Simulation summary

Q: What does hybrid DFT (HSE06) give for Co3PtSi8 (Pm-3m) (remark: doubtful)?
A: The energy of mixing from CoSi2 and PtSi2 in the Fm-3m structure is -3.398 meV/atom.

Q: What does PET-OMAD-S (machine-learned potential) give for CoPtSi4 (P4/mmm) (remark: doubtful: the cell and its end members may not have kept one structure)?
A: The energy of mixing from CoSi2 and PtSi2 in the Fm-3m structure is -21.53 meV/atom.